Simulation summary

monoclinic SnCu3P7 (P21/m, #11) | HSE06 with spin-orbit coupling where it matters, averaged at 300 K, over all directions | average hole effective mass (HSE06): 0.57 m₀
orthorhombic Pd2Te (Pnma, #62), He_i center | r2SCAN | change in total magnetic moment of the cell on adding one He atom: 0.00 μ_B
monoclinic C4S6(11-2) surface (P21/c, #14) | r²SCAN+rVV10 | surface energy γ: 0.21 J m-2
monoclinic CuNa2F4(10-2) surface (P21/c, #14) | r²SCAN+U+rVV10 | surface energy γ: 0.43 J m-2